{"compound": "4H-SiC", "space_group": "#186", "system": "native C interstitial neighboring a vanadium-on-Si substitution, 4H polytype, charge +2, spin 1/2, on the quasi-cubic site of Si, about Cs symmetry, nucleus: Si with 4 C at 1.87 to 1.88 Å, 3.27 Å from the atom with the most spin, mean of 2 alike", "method": "PBEsol on HSE06 geometries", "Voronoi spin population of the atom [electrons]": 0.011}
{"compound": "beta-Si₃N₄", "system": "O-Hf pair (ON–HfSi), charge 0, spin 1/2, on the N site with 3 Si at a mean 1.73 Å, about Cs symmetry, nucleus: Si with 4 N at 1.73 to 1.74 Å, 4.64 Å from the atom with the most spin", "method": "DD-PBE0 on HSE06 geometries", "remark": "this charge is never the stable one", "Voronoi spin population of the atom [electrons]": 0.013}
{"compound": "monoclinic HfO₂", "space_group": "#14", "system": "Sc-Al pair (ScHf–AlHf), charge -1, spin 1/2, about C1 symmetry, nucleus: Hf with 7 O at 2.03 to 2.29 Å, 2.12 Å from the atom with the most spin", "method": "PBEsol on HSE06 geometries", "remark": "this charge is never the stable one", "Voronoi spin population of the atom [electrons]": -0.011}
{"compound": "diamond (C)", "system": "substitutional Ag (AgC), charge +2, spin 1/2, about C3v symmetry, nucleus: C with 4 C at 1.52 to 1.54 Å, 5.45 Å from the atom with the most spin, mean of 3 alike", "method": "r²SCAN on HSE06 geometries", "Voronoi spin population of the atom [electrons]": 0.007}
{"compound": "alpha-quartz SiO₂", "space_group": "#154", "system": "Li-Al pair (Liᵢ–Al_Si), charge -1, spin 1/2, about C1 symmetry, nucleus: Si with 4 O at 1.65 to 1.73 Å, with the most spin", "method": "DD-PBE0 on HSE06 geometries", "remark": "this charge is never the stable one", "Voronoi spin population of the atom [electrons]": 0.324}
{"compound": "rutile SnO2", "space_group": "P42/mnm", "system": "Hg on Sn's site, charge 0, spin 1, about D2h symmetry, nucleus: Hg with 6 O at 2.13 to 2.17 Å, part of the defect and with the most spin", "method": "DD-PBE0 on HSE06 geometries", "Voronoi spin population of the atom [electrons]": 0.443}
{"compound": "ordered Hf₀.₅Zr₀.₅O₂", "space_group": "#7", "system": "H-Y pair (Hᵢ–Y_Hf), polar orthorhombic phase, Hf and Zr in alternate (001) planes, charge +1, spin 1/2, about C1 symmetry, nucleus: Hf with 7 O at 2.07 to 2.16 Å and 1 H at 2.42 Å, 3.22 Å from the atom with the most spin", "method": "PBEsol on HSE06 geometries", "Voronoi spin population of the atom [electrons]": -0.004}
{"compound": "C-type Y₂O₃", "system": "F-F pair (FO–FO), charge -1, spin 1/2, about C1 symmetry, nucleus: Y with 6 O at 2.24 to 2.37 Å, 3.74 Å from the atom with the most spin", "method": "PBEsol on HSE06 geometries", "Voronoi spin population of the atom [electrons]": 0.115}
{"compound": "zinc oxide (ZnO)", "system": "Mn-on-Zn substitution (MnZn), charge 0, spin 5/2, about C3v symmetry, nucleus: Mn with 4 O at 2.03 to 2.04 Å, part of the defect and with the most spin", "method": "DD-PBE0 on HSE06 geometries", "Voronoi spin population of the atom [electrons]": 4.619}
{"compound": "Si", "system": "F-Se pair (Fᵢ–Se_Si), charge 0, spin 1/2, about Cs symmetry, nucleus: Se with 3 Si at 2.41 to 2.42 Å and 1 F at 2.50 Å, part of the defect, 2.42 Å from the atom with the most spin", "method": "HSE06", "remark": "probably depends on the cell's size; sensitive to the k-mesh", "Voronoi spin population of the atom [electrons]": 0.033, "atomic s spin population ρ_s (PAW sphere) [electrons]": 0.016, "site-projected net spin of p character (PAW sphere) [electrons]": 0.011, "d contribution to the site's PAW-sphere spin magnetisation [electrons]": 0.001}
{"compound": "hexagonal La₂O₃", "space_group": "#164", "system": "Sr-Si pair (SrLa–SiLa), charge +1, spin 1/2, about C1 symmetry, nucleus: La with 7 O at 2.35 to 2.70 Å, 2.7 Å from the atom with the most spin", "method": "DD-PBE0 on HSE06 geometries", "remark": "a lower, rearranged state exists", "Voronoi spin population of the atom [electrons]": -0.004}
{"compound": "aluminum nitride (AlN)", "system": "Ti-on-Al substitution (TiAl), charge 0, spin 1/2, about Cs symmetry, nucleus: Al with 4 N at 1.87 to 1.90 Å, 3.13 Å from the atom with the most spin, mean of 2 alike", "method": "r²SCAN on HSE06 geometries", "Voronoi spin population of the atom [electrons]": 0.003}
{"compound": "Ge", "system": "interstitial Cr (Crᵢ), at the measured lattice, charge +1, spin 5/2, about Td symmetry, nucleus: Ge with 4 Ge at 2.43 to 2.51 Å and 1 Cr at 2.58 Å, 2.58 Å from the atom with the most spin, mean of 4 alike", "method": "DD-PBE0 on HSE06 geometries", "Voronoi spin population of the atom [electrons]": 0.067}
{"compound": "zincblende Si₀.₅Ge₀.₅", "system": "Hg-on-Si substitution (HgSi), an ordered alloy, charge -1, spin 1/2, about Cs symmetry, nucleus: Ge with 3 Si at 2.36 to 2.39 Å and 1 Hg at 2.51 Å, 4.1 Å from the atom with the most spin, mean of 2 alike", "method": "r²SCAN on HSE06 geometries", "remark": "sensitive to the k-mesh", "Voronoi spin population of the atom [electrons]": 0.036}
{"compound": "gallium arsenide (GaAs)", "system": "S-N pair (SAs–NAs), charge 0, spin 1/2, about Cs symmetry, nucleus: Ga with 4 As at 2.45 to 2.47 Å, 4.36 Å from the atom with the most spin, mean of 2 alike", "method": "HSE06", "remark": "this charge is never the stable one; probably depends on the cell's size", "Voronoi spin population of the atom [electrons]": 0.016, "atomic s spin population ρ_s (PAW sphere) [electrons]": 0.006, "site-projected net spin of p character (PAW sphere) [electrons]": 0.005, "d contribution to the site's PAW-sphere spin magnetisation [electrons]": 0.002}
{"compound": "hafnon (HfSiO₄)", "system": "P-La pair (PSi–LaHf), charge -1, spin 1/2, about C1 symmetry, nucleus: Si with 4 O at 1.62 to 1.63 Å, 3.29 Å from the atom with the most spin", "method": "r²SCAN on HSE06 geometries", "remark": "this charge is never the stable one", "Voronoi spin population of the atom [electrons]": 0.009}
{"compound": "gallium nitride (GaN)", "system": "N-Sc pair (Nᵢ–Sc_Ga), charge +1, spin 1, about Cs symmetry, nucleus: Sc with 6 N at 2.03 to 2.64 Å, part of the defect, 2.12 Å from the atom with the most spin", "method": "HSE06", "Voronoi spin population of the atom [electrons]": 0.057, "atomic s spin population ρ_s (PAW sphere) [electrons]": 0.004, "site-projected net spin of p character (PAW sphere) [electrons]": 0.006, "d contribution to the site's PAW-sphere spin magnetisation [electrons]": 0.052}
{"compound": "θ-Al₂O₃", "space_group": "#12", "system": "Hf-Hf pair (HfAl–HfAl), charge +1, spin 1/2, on the Al site with 6 O at a mean 1.93 Å and the Al site with 6 O at a mean 1.93 Å, about Cs symmetry, nucleus: Hf with 6 O at 2.02 to 2.15 Å, part of the defect and with the most spin, mean of 2 alike", "method": "HSE06", "Voronoi spin population of the atom [electrons]": 0.344, "atomic s spin population ρ_s (PAW sphere) [electrons]": 0.002, "site-projected net spin of p character (PAW sphere) [electrons]": 0.005, "d contribution to the site's PAW-sphere spin magnetisation [electrons]": 0.315}
{"compound": "gallium phosphide (GaP)", "system": "Si-O pair (SiGa–OP), charge -1, spin 1/2, about C1 symmetry, nucleus: Ga with 4 P at 2.37 to 2.39 Å, 4.25 Å from the atom with the most spin", "method": "HSE06", "remark": "this charge is never the stable one", "Voronoi spin population of the atom [electrons]": 0.031, "atomic s spin population ρ_s (PAW sphere) [electrons]": 0.012, "site-projected net spin of p character (PAW sphere) [electrons]": 0.010, "d contribution to the site's PAW-sphere spin magnetisation [electrons]": 0.003}
{"compound": "indium gallium zinc oxide (InGaZnO₄)", "space_group": "#10", "system": "W-N pair (WIn–NO), Ga and Zn ordered in rows, charge +1, spin 1/2, on the In site with 6 O at a mean 2.19 Å and the O site with 1 Ga and 3 In at a mean 2.15 Å, about Cs symmetry, nucleus: W with 1 N at 1.80 Å and 5 O at 2.02 to 2.33 Å, part of the defect and with the most spin", "method": "DD-PBE0 on HSE06 geometries", "remark": "sensitive to the k-mesh", "Voronoi spin population of the atom [electrons]": 0.786}
{"compound": "monoclinic ZrO₂", "system": "Sc-Cl pair (ScZr–ClO), charge +1, spin 1/2, on the O site with 3 Zr at a mean 2.09 Å, about C1 symmetry, nucleus: Cl with 3 O at 2.40 to 2.73 Å, 1 Sc at 2.41 Å and 3 Zr at 2.54 to 3.09 Å, part of the defect, 2.4 Å from the atom with the most spin", "method": "HSE06", "remark": "this charge is never the stable one", "Voronoi spin population of the atom [electrons]": 0.119, "atomic s spin population ρ_s (PAW sphere) [electrons]": 0.009, "site-projected net spin of p character (PAW sphere) [electrons]": 0.092, "d contribution to the site's PAW-sphere spin magnetisation [electrons]": 0.004}
{"compound": "indium phosphide (InP)", "system": "Pt-on-In substitution (PtIn), charge +1, spin 1, about Cs symmetry, nucleus: Pt with 4 P at 2.32 to 2.36 Å, part of the defect and with the most spin", "method": "DD-PBE0 on HSE06 geometries", "remark": "the ground state is unsure", "Voronoi spin population of the atom [electrons]": 0.549}